First-principles data

- Ti2SiGe (Pmmm), +2.4% biaxial strain in the (100) plane: PBE atomic volume 15.9 A^3/atom
- SbB5N6 (P3m1): PBE+D3(BJ) electronic DOS in a window of about ±0.4 eV centered on the Fermi energy 0.060 states/eV per atom
- rhombohedral InAl2GaS6 (R3), +3.6% biaxial strain in the (11-20) plane, other dimensions held: AM05 computed smallest direct gap 1.315 eV
- trigonal Zn6Te5S (P31m): MACE-MPA-0 (machine-learned potential) Voigt–Reuss–Hill shear modulus 21.39 GPa, Young's modulus (Voigt–Reuss–Hill average) 55.76 GPa, c11 77.27 GPa, c12 37.03 GPa, c13 25.85 GPa, c33 94.00 GPa
- tetragonal GaAl2Sb3 (I-4m2): PET-MAD-S 1.6 (machine-learned potential) Voigt–Reuss–Hill shear modulus 26.74 GPa, Young's modulus (Voigt–Reuss–Hill average) 68.15 GPa, c11 91.59 GPa, c12 20.78 GPa, c13 38.54 GPa, c33 74.14 GPa
- ZrTi (Pm-3m), at 5 GPa: PBEsol atomic volume 18.4 A^3/atom
- rhombohedral CoPtSi2Ge2 (R-3m): PBEsol atomic volume 15.1 A^3/atom
- tetragonal LiBS2 (lithium metathioborate) (I-42d): PBE ρ 2.285 g/cc, average nearest-neighbor distance 2.063 Å, unit-cell parameter a 5.369 Å, unit-cell parameter c 8.256 Å, average distance from the Li site to its 4 nearest neighbors 2.422 Å